DFT results

| Crystal | Symmetry | System | Method | Result |
|---|---|---|---|---|
| ReNbTe4 | P3m1 | - | RPBE | density of states within about 0.2 eV of the Fermi level 0.707 states/eV per atom; spin polarisation near the Fermi level 31.23 %; largest spin moment on one atom 0.956 μB |
| AuAgSn3 | C2 | +4.5% uniaxial strain along [100] | DFT-PBE | density of states within about 0.2 eV of the Fermi level 0.395 states/eV per atom |